Relaxed structures from a DFT study of Ti on Ge's site at the perfect screw dislocation in Ge (Fd-3m)

They can include metastable forms and reference structures, such as a clean host or a free molecule. Learned potentials proposed many of the starting structures, and made any amorphous part.

The defect in the dipole's cell (Ge575Ti, charge -2, net moment 0.1 μB), relaxed in r2SCAN:
576
Lattice="21.2816 -19.7002 2.0054 20.7081 19.7002 -2.014 0 0 16.0607" pbc="T T T"
Ge 30.177 10.252 -1.013
Ge 27.847 9.465 -0.776
Ge 13.866 6.906 -0.66
Ge 13.869 9.365 -0.726
Ge 25.532 6.186 -0.569
Ge 16.186 10.211 -0.582
Ge 23.178 10.284 -0.569
Ge 25.488 13.589 -0.609
Ge 18.559 6.138 -0.487
Ge 20.874 6.982 -0.479
Ge 20.86 9.442 -0.522
Ge 16.18 12.673 -0.548
Ge 23.168 12.746 -0.514
Ge 18.496 13.511 -0.469
Ge 18.593 3.68 -0.339
Ge 18.465 15.971 -0.329
Ge 20.771 16.824 -0.307
Ge 33.564 0.327 -0.02
Ge 16.454 0.379 -0.03
Ge 40.78 0.406 0.011
Ge 20.697 19.28 -0.049
Ge 14.195 -0.476 0.055
Ge 28.353 -0.262 0.103
Ge 5.83 0.476 0.099
Ge 25.808 -3.626 0.418
Ge 14.122 -2.938 0.371
Ge 5.707 2.923 0.38
Ge 36.037 3.632 0.411
Ti 30.794 0.716 0.543
Ge 33.697 2.796 0.518
Ge 28.126 -2.734 0.588
Ge 8.041 3.669 0.627
Ge 11.828 -6.294 0.742
Ge 11.843 -3.874 0.659
Ge 8.046 6.149 0.732
Ge 30.456 -6.958 0.872
Ge 31.357 6.953 0.852
Ge 31.357 9.416 0.941
Ge 10.359 9.422 1.007
Ge 9.473 -6.989 1.075
Ge 10.362 6.954 1.086
Ge 32.76 -6.113 1.212
Ge 29.034 3.707 1.182
Ge 29.026 6.167 1.169
Ge 12.692 10.209 1.227
Ge 32.737 -3.612 1.308
Ge 26.68 10.286 1.276
Ge 26.676 12.755 1.344
Ge 7.063 -2.772 1.438
Ge 12.755 2.796 1.404
Ge 15.054 6.104 1.395
Ge 17.363 9.404 1.441
Ge 24.353 9.466 1.42
Ge 15.002 13.499 1.443
Ge 22.049 6.166 1.536
Ge 17.373 6.944 1.492
Ge 24.366 7.006 1.45
Ge 19.68 10.245 1.485
Ge 19.667 12.704 1.53
Ge 21.981 13.547 1.519
Ge 4.75 -3.642 1.57
Ge 35.084 -2.901 1.585
Ge 26.727 2.881 1.57
Ge 15.074 3.643 1.555
Ge 10.755 -0.569 1.677
Ge 19.771 2.859 1.703
Ge 22.078 3.706 1.675
Ge 21.945 16.006 1.668
Ge 34.933 -0.447 1.906
Ge 26.757 0.411 1.877
Ge 17.553 -0.451 2.037
Ge 24.462 -0.398 1.98
Ge 2.276 0.438 1.993
Ge 12.974 0.369 1.97
Ge 19.857 0.404 1.982
Ge 37.27 0.387 2.007
Ge 6.964 -0.343 2.13
Ge 20.026 -16.838 2.278
Ge 22.334 -15.985 2.298
Ge 22.254 -3.694 2.304
Ge 17.604 -2.908 2.275
Ge 24.561 -2.844 2.348
Ge 22.317 -13.525 2.434
Ge 19.962 -6.997 2.438
Ge 15.296 -3.755 2.38
Ge 37.24 2.836 2.358
Ge 4.536 3.742 2.392
Ge 17.65 -12.762 2.478
Ge 24.632 -12.682 2.513
Ge 17.649 -10.3 2.526
Ge 24.635 -10.221 2.545
Ge 19.967 -9.457 2.483
Ge 15.303 -6.212 2.521
Ge 22.277 -6.152 2.45
Ge 15.327 -13.598 2.567
Ge 26.963 -6.916 2.623
Ge 10.627 -2.898 2.604
Ge 12.984 -9.5 2.728
Ge 26.952 -9.375 2.686
Ge 12.989 -7.048 2.737
Ge 29.322 -3.643 2.702
Ge 32.503 3.631 2.665
Ge 29.299 -6.114 2.826
Ge 9.198 3.004 2.76
Ge 32.529 6.102 2.797
Ge 30.176 10.257 3.003
Ge 30.056 0.448 3.082
Ge 9.097 0.594 3.051
Ge 33.969 -7.031 3.217
Ge 8.3 -6.129 3.152
Ge 30.167 2.903 3.194
Ge 11.55 6.111 3.164
Ge 27.865 6.975 3.235
Ge 27.852 9.447 3.246
Ge 8.317 -3.656 3.284
Ge 11.551 3.641 3.316
Ge 13.865 9.398 3.286
Ge 31.62 -2.853 3.39
Ge 25.536 6.182 3.448
Ge 13.873 6.932 3.357
Ge 16.188 10.219 3.43
Ge 23.173 10.277 3.443
Ge 25.482 13.578 3.392
Ge 18.55 6.131 3.525
Ge 20.867 6.975 3.531
Ge 20.855 9.435 3.49
Ge 16.176 12.679 3.461
Ge 23.163 12.738 3.498
Ge 18.492 13.519 3.546
Ge 36.262 -3.739 3.588
Ge 3.541 -2.839 3.638
Ge 16.269 2.819 3.623
Ge 25.559 3.722 3.572
Ge 38.575 -2.905 3.7
Ge 23.251 2.888 3.703
Ge 18.582 3.67 3.67
Ge 18.463 15.979 3.687
Ge 20.769 16.827 3.712
Ge 3.372 -0.393 3.99
Ge 21.034 -0.42 4.013
Ge 27.924 -0.363 3.958
Ge 38.515 -0.448 3.952
Ge 16.317 0.371 3.99
Ge 23.327 0.433 3.97
Ge 40.82 0.405 4
Ge 20.687 19.281 3.996
Ge 13.997 -0.493 4.103
Ge 33.939 0.37 4.064
Ge 5.631 0.462 4.079
Ge 23.512 -16.808 4.277
Ge 18.85 -16.024 4.32
Ge 18.773 -3.728 4.3
Ge 21.08 -2.875 4.276
Ge 18.792 -6.187 4.438
Ge 25.745 -3.65 4.429
Ge 14.12 -2.94 4.384
Ge 5.705 2.923 4.395
Ge 36.054 3.648 4.431
Ge 18.83 -13.564 4.462
Ge 25.804 -13.502 4.524
Ge 21.146 -12.719 4.452
Ge 21.14 -10.259 4.493
Ge 16.476 -9.49 4.55
Ge 23.459 -9.418 4.537
Ge 16.477 -7.029 4.517
Ge 23.453 -6.957 4.486
Ge 31.737 -0.559 4.47
Ge 14.153 -12.792 4.625
Ge 25.771 -6.114 4.584
Ge 11.786 -3.687 4.635
Ge 28.059 -2.798 4.559
Ge 33.736 2.802 4.568
Ge 28.127 -12.688 4.695
Ge 14.16 -10.335 4.688
Ge 28.129 -10.231 4.709
Ge 11.781 -6.168 4.742
Ge 7.985 3.855 4.681
Ge 8.001 6.275 4.763
Ge 30.469 -6.991 4.893
Ge 31.35 6.947 4.874
Ge 30.459 -9.45 4.966
Ge 10.365 9.421 5.025
Ge 31.354 9.414 4.953
Ge 9.466 -6.976 5.098
Ge 10.357 6.962 5.096
Ge 32.824 -6.302 5.228
Ge 29.034 6.143 5.222
Ge 32.835 -3.884 5.303
Ge 29.037 3.667 5.31
Ge 12.698 10.192 5.276
Ge 26.666 10.3 5.277
Ge 7.07 -2.812 5.419
Ge 12.767 2.757 5.45
Ge 15.052 6.091 5.408
Ge 24.348 9.465 5.433
Ge 26.661 12.76 5.356
Ge 22.042 6.167 5.547
Ge 17.372 6.938 5.508
Ge 24.359 7.004 5.461
Ge 17.361 9.403 5.455
Ge 19.681 10.244 5.499
Ge 19.668 12.706 5.544
Ge 15.015 13.482 5.472
Ge 21.986 13.551 5.532
Ge 4.752 -3.66 5.573
Ge 35.106 -2.936 5.614
Ge 26.709 2.911 5.604
Ge 15.083 3.623 5.574
Ge 9.064 0.549 5.696
Ge 19.762 2.859 5.713
Ge 22.069 3.708 5.685
Ge 21.95 16.013 5.683
Ge 26.785 0.461 5.942
Ge 17.55 -0.454 6
Ge 35.179 -0.474 5.962
Ge 6.845 -0.388 5.997
Ge 24.484 -0.392 6.023
Ge 19.838 0.402 5.966
Ge 37.435 0.377 6.03
Ge 12.862 0.325 6.134
Ge 2.279 0.436 6.061
Ge 20.036 -16.841 6.286
Ge 22.343 -15.994 6.308
Ge 22.248 -3.69 6.325
Ge 17.594 -2.909 6.281
Ge 22.324 -13.534 6.447
Ge 15.289 -3.76 6.398
Ge 24.556 -2.84 6.376
Ge 37.269 2.824 6.363
Ge 4.535 3.74 6.404
Ge 17.654 -12.754 6.495
Ge 24.639 -12.692 6.529
Ge 17.649 -10.295 6.543
Ge 19.967 -9.453 6.501
Ge 19.96 -6.994 6.458
Ge 15.302 -6.217 6.528
Ge 22.275 -6.149 6.468
Ge 15.335 -13.593 6.595
Ge 24.631 -10.234 6.56
Ge 26.949 -6.958 6.63
Ge 9.197 2.874 6.628
Ge 12.976 -9.496 6.714
Ge 26.957 -9.422 6.694
Ge 12.979 -7.036 6.7
Ge 29.266 -3.68 6.686
Ge 32.504 3.632 6.699
Ge 29.275 -6.147 6.827
Ge 10.629 -3.022 6.766
Ge 32.521 6.107 6.82
Ge 31.749 -0.652 7.041
Ge 30.173 10.255 7.015
Ge 10.729 -0.613 7.061
Ge 8.279 -6.126 7.174
Ge 31.623 -3.065 7.24
Ge 11.529 6.102 7.174
Ge 27.836 7.032 7.231
Ge 27.838 9.482 7.245
Ge 33.985 -7.058 7.289
Ge 8.278 -3.658 7.33
Ge 30.187 2.869 7.336
Ge 11.51 3.63 7.299
Ge 13.874 9.353 7.306
Ge 13.869 6.897 7.371
Ge 25.487 13.59 7.414
Ge 18.559 6.138 7.542
Ge 25.525 6.195 7.464
Ge 20.875 6.98 7.55
Ge 20.859 9.441 7.508
Ge 16.188 10.206 7.45
Ge 23.178 10.283 7.459
Ge 16.182 12.668 7.487
Ge 23.166 12.745 7.515
Ge 36.282 -3.76 7.609
Ge 3.557 -2.84 7.645
Ge 16.288 2.828 7.65
Ge 25.54 3.738 7.606
Ge 18.496 13.51 7.566
Ge 38.583 -2.911 7.729
Ge 23.233 2.893 7.717
Ge 18.595 3.679 7.691
Ge 18.465 15.969 7.711
Ge 20.77 16.824 7.73
Ge 33.864 0.316 7.932
Ge 38.534 -0.458 8.02
Ge 3.502 -0.392 8.02
Ge 20.977 -0.419 8.022
Ge 27.832 -0.398 8.045
Ge 16.462 0.381 8.001
Ge 23.27 0.436 7.974
Ge 40.811 0.405 8.044
Ge 20.685 19.278 8.004
Ge 14.2 -0.475 8.086
Ge 5.823 0.476 8.132
Ge 23.509 -16.806 8.303
Ge 18.866 -16.02 8.331
Ge 18.761 -3.724 8.314
Ge 21.066 -2.874 8.293
Ge 30.044 0.552 8.292
Ge 25.744 -3.667 8.444
Ge 14.124 -2.938 8.401
Ge 5.703 2.922 8.412
Ge 36.069 3.626 8.43
Ge 18.837 -13.563 8.474
Ge 25.807 -13.503 8.549
Ge 21.151 -12.72 8.462
Ge 21.142 -10.261 8.506
Ge 16.467 -7.029 8.534
Ge 23.45 -6.962 8.501
Ge 18.782 -6.184 8.454
Ge 14.144 -12.774 8.641
Ge 16.472 -9.488 8.567
Ge 23.459 -9.42 8.551
Ge 25.769 -6.129 8.594
Ge 28.061 -2.827 8.588
Ge 33.755 2.76 8.551
Ge 14.145 -10.305 8.701
Ge 11.843 -3.872 8.688
Ge 8.039 3.665 8.658
Ge 28.122 -12.671 8.763
Ge 28.124 -10.219 8.756
Ge 11.828 -6.292 8.771
Ge 8.043 6.144 8.764
Ge 30.461 -6.986 8.903
Ge 31.352 6.974 8.894
Ge 30.462 -9.449 8.982
Ge 10.358 9.41 9.041
Ge 31.359 9.435 8.971
Ge 9.472 -6.985 9.103
Ge 10.36 6.945 9.119
Ge 32.79 -6.219 9.249
Ge 28.998 6.278 9.221
Ge 32.799 -3.76 9.328
Ge 28.993 3.856 9.287
Ge 12.697 10.177 9.27
Ge 26.675 10.301 9.302
Ge 12.756 2.796 9.435
Ge 15.055 6.105 9.431
Ge 26.674 12.766 9.37
Ge 7.06 -2.77 9.465
Ge 17.375 6.942 9.524
Ge 24.363 7.011 9.486
Ge 17.364 9.401 9.474
Ge 24.352 9.472 9.451
Ge 19.681 10.243 9.517
Ge 15.004 13.483 9.485
Ge 4.747 -3.641 9.598
Ge 35.107 -2.944 9.621
Ge 26.714 2.92 9.614
Ge 15.075 3.643 9.588
Ge 22.047 6.168 9.569
Ge 19.667 12.703 9.565
Ge 21.982 13.546 9.55
Ge 10.756 -0.568 9.705
Ge 19.77 2.859 9.738
Ge 22.077 3.708 9.714
Ge 21.944 16.004 9.703
Ge 35.012 -0.493 9.942
Ge 24.382 -0.393 10.038
Ge 2.267 0.435 10.037
Ge 12.976 0.369 10
Ge 19.858 0.406 10.033
Ge 37.315 0.373 10.035
Ge 26.641 0.457 9.971
Ge 17.554 -0.449 10.077
Ge 6.961 -0.341 10.161
Ge 20.037 -16.839 10.306
Ge 22.341 -15.985 10.328
Ge 22.241 -3.695 10.337
Ge 17.605 -2.907 10.31
Ge 15.297 -3.752 10.412
Ge 24.545 -2.841 10.384
Ge 37.261 2.826 10.383
Ge 4.533 3.74 10.425
Ge 22.319 -13.526 10.464
Ge 17.655 -12.763 10.506
Ge 24.633 -12.686 10.544
Ge 19.966 -9.458 10.513
Ge 19.958 -6.998 10.469
Ge 22.271 -6.153 10.482
Ge 15.335 -13.605 10.596
Ge 17.649 -10.301 10.557
Ge 24.631 -10.226 10.576
Ge 15.305 -6.209 10.553
Ge 10.627 -2.895 10.633
Ge 26.947 -9.386 10.715
Ge 26.95 -6.929 10.651
Ge 29.29 -3.668 10.718
Ge 32.555 3.653 10.672
Ge 12.986 -9.492 10.76
Ge 12.991 -7.042 10.767
Ge 29.285 -6.138 10.842
Ge 9.197 3.004 10.791
Ge 32.548 6.121 10.823
Ge 30.073 0.613 10.879
Ge 30.178 10.276 11.034
Ge 9.097 0.594 11.08
Ge 8.299 -6.123 11.18
Ge 30.208 3.021 11.206
Ge 11.549 6.11 11.198
Ge 33.981 -7.074 11.268
Ge 8.316 -3.651 11.311
Ge 31.625 -2.971 11.312
Ge 11.55 3.64 11.348
Ge 27.847 7.039 11.288
Ge 13.864 9.395 11.334
Ge 27.845 9.493 11.284
Ge 13.873 6.93 11.397
Ge 25.485 13.577 11.426
Ge 25.534 6.196 11.488
Ge 20.857 9.435 11.522
Ge 16.189 10.214 11.466
Ge 23.174 10.278 11.475
Ge 16.176 12.673 11.502
Ge 23.165 12.738 11.529
Ge 36.26 -3.755 11.637
Ge 25.561 3.736 11.63
Ge 18.55 6.131 11.557
Ge 20.867 6.976 11.565
Ge 18.491 13.517 11.581
Ge 38.567 -2.91 11.743
Ge 3.541 -2.841 11.67
Ge 16.269 2.82 11.655
Ge 23.255 2.892 11.743
Ge 18.582 3.671 11.704
Ge 18.458 15.978 11.727
Ge 20.765 16.827 11.747
Ge 27.985 -0.309 11.93
Ge 38.468 -0.455 12.028
Ge 3.372 -0.395 12.026
Ge 16.315 0.373 12.026
Ge 33.955 0.379 12.05
Ge 20.678 19.28 12.035
Ge 31.753 -0.632 12.091
Ge 13.996 -0.49 12.135
Ge 21.046 -0.412 12.072
Ge 23.342 0.441 12.06
Ge 40.785 0.398 12.057
Ge 5.63 0.463 12.112
Ge 23.508 -16.81 12.313
Ge 18.862 -16.025 12.348
Ge 18.78 -3.723 12.335
Ge 21.088 -2.869 12.319
Ge 14.121 -2.937 12.416
Ge 5.704 2.925 12.428
Ge 36.072 3.649 12.447
Ge 18.835 -13.564 12.491
Ge 21.15 -12.717 12.482
Ge 21.144 -10.256 12.523
Ge 16.483 -7.023 12.548
Ge 23.458 -6.949 12.515
Ge 18.798 -6.182 12.471
Ge 25.754 -3.631 12.456
Ge 25.801 -13.504 12.557
Ge 14.168 -12.779 12.65
Ge 16.484 -9.482 12.58
Ge 23.462 -9.412 12.567
Ge 25.776 -6.102 12.611
Ge 28.069 -2.763 12.574
Ge 33.757 2.821 12.586
Ge 28.125 -12.691 12.727
Ge 14.169 -10.323 12.717
Ge 28.124 -10.235 12.74
Ge 11.787 -3.681 12.665
Ge 7.985 3.857 12.713
Ge 11.783 -6.16 12.773
Ge 8 6.277 12.794
Ge 30.453 -6.995 12.921
Ge 31.37 6.976 12.898
Ge 30.453 -9.454 12.994
Ge 31.362 9.434 12.977
Ge 9.467 -6.961 13.127
Ge 10.356 6.968 13.127
Ge 10.361 9.429 13.058
Ge 29.049 6.192 13.236
Ge 32.806 -6.309 13.25
Ge 32.803 -3.89 13.312
Ge 29.054 3.736 13.314
Ge 12.688 10.219 13.313
Ge 26.666 10.307 13.326
Ge 7.072 -2.811 13.449
Ge 15.053 6.089 13.444
Ge 26.662 12.765 13.396
Ge 12.766 2.757 13.482
Ge 17.372 6.938 13.541
Ge 24.357 7.009 13.499
Ge 17.363 9.401 13.489
Ge 24.348 9.469 13.467
Ge 19.683 10.243 13.53
Ge 15.005 13.491 13.503
Ge 4.755 -3.661 13.604
Ge 35.064 -2.941 13.645
Ge 26.751 2.905 13.634
Ge 15.082 3.622 13.607
Ge 22.042 6.169 13.581
Ge 19.671 12.705 13.575
Ge 21.989 13.551 13.563
Ge 9.067 0.55 13.724
Ge 19.765 2.86 13.746
Ge 22.072 3.711 13.722
Ge 21.955 16.012 13.712
Ge 17.551 -0.452 14.036
Ge 6.85 -0.387 14.025
Ge 19.837 0.405 14.01
Ge 34.994 -0.484 14.061
Ge 24.627 -0.357 14.073
Ge 2.274 0.435 14.096
Ge 37.302 0.361 14.1
Ge 26.998 0.474 14.065
Ge 12.859 0.325 14.165
Ge 20.026 -16.846 14.326
Ge 22.335 -15.998 14.343
Ge 17.598 -2.906 14.314
Ge 15.293 -3.755 14.429
Ge 22.28 -3.671 14.359
Ge 24.596 -2.81 14.419
Ge 37.237 2.819 14.407
Ge 4.533 3.742 14.437
Ge 22.32 -13.537 14.479
Ge 17.661 -12.749 14.522
Ge 19.975 -9.444 14.531
Ge 19.974 -6.983 14.489
Ge 22.291 -6.134 14.501
Ge 15.345 -13.587 14.619
Ge 24.635 -12.692 14.561
Ge 17.658 -10.288 14.573
Ge 24.629 -10.234 14.591
Ge 15.308 -6.211 14.559
Ge 31.294 -0.61 14.558
Ge 12.985 -9.484 14.742
Ge 26.953 -9.421 14.724
Ge 12.985 -7.026 14.729
Ge 26.943 -6.956 14.659
Ge 29.233 -3.676 14.72
Ge 9.198 2.875 14.658
Ge 32.519 3.697 14.676
Ge 10.629 -3.021 14.799
Ge 32.563 6.151 14.834
Ge 29.262 -6.141 14.851
Ge 10.727 -0.612 15.094
Ge 8.281 -6.125 15.208
Ge 31.572 -2.975 15.188
Ge 30.253 2.751 15.17
Ge 11.529 6.106 15.204
Ge 33.963 -7.02 15.332
Ge 11.51 3.633 15.33
Ge 27.85 7.009 15.272
Ge 8.279 -3.657 15.361
Ge 36.255 -3.75 15.642
Ge 25.557 3.729 15.63
Ge 3.562 -2.841 15.676
Ge 16.288 2.826 15.68
Ge 23.248 2.891 15.745
Ge 38.562 -2.906 15.761
Ge 3.512 -0.392 16.046
Ge 21.013 -0.414 16.046
Ge 23.323 0.434 15.994
Ge 38.488 -0.451 16.053
Ge 23.506 -16.806 16.336
Ge 18.774 -3.716 16.343
Ge 21.081 -2.868 16.322
Ge 18.843 -16.028 16.367
Ge 18.83 -13.566 16.506
Ge 21.147 -12.719 16.494
Ge 21.146 -10.257 16.537
Ge 23.47 -6.945 16.532
Ge 18.793 -6.174 16.484
Ge 25.807 -13.5 16.58
Ge 16.486 -9.472 16.595
Ge 23.465 -9.409 16.582
Ge 16.478 -7.016 16.564
Ge 25.793 -6.097 16.626
Ge 14.171 -12.742 16.664
Ge 14.163 -10.282 16.729
Ge 28.122 -12.663 16.794
Ge 28.126 -10.209 16.786
Ge 30.462 -9.428 17.012
